Al3SbAs2 in P3m1 (+6.75% shear strain between [11-20] and [1-100]) was studied in DFT (PBE) (remark: without LO-TO splitting), where its highest zone-center phonon frequency equals 358 cm-1.

LuNaSSe in I4$_{1}$md was studied in DFT (PBE) (remark: without LO-TO splitting), where its highest zone-center phonon frequency equals 252 cm-1.

CoCuGa$_{2}$ in Pmn2$_{1}$ was studied in PET-OMat-S (machine-learned potential) (remark: without LO-TO splitting), where its highest zone-center phonon frequency equals 253 cm-1.

Within SevenNet-l3i5 (machine-learned potential), Ce$_{2}$AuO$_{4}$ in I4/mmm (remark: without LO-TO splitting) is found to have a highest zone-center phonon frequency of 532 cm-1.